## InP (F-43m), Frank partial of vacancy type, Burgers vector 1/3⟨111⟩, line along ⟨110⟩, fault plane (111), lowest core structure found, dipole array with cores 18 Å apart
r²SCAN results
remark: not checked against measurements
shortest In-P bond (at the In core): 2.49 Å
longest In-P bond (at the In core): 2.67 Å
shortest In-In bond (at the In core): 2.78 Å
longest In-In bond (at the In core): 2.81 Å